At the r²SCAN+U shifted to the HSE06 gap level, CaNa2O4U (No. 10) shows a computed onset above band gap of 0.06 eV, an onset of direct absorption at 10 per μm of 3.00 eV, a direct absorption at 589 nm of 0.00 per μm and an efficiency of an ideal solar cell 0.5 μm thick by direct absorption of 8.3 %.
At the r²SCAN+rVV10 shifted to the HSE06 gap level, FrSbSn (No. 186) shows a computed onset above band gap of 0.08 eV, an onset of direct absorption at 10 per μm of 1.75 eV, a direct absorption at 589 nm of 25 per μm and an efficiency of an ideal solar cell 0.5 μm thick by direct absorption of 10.1 %.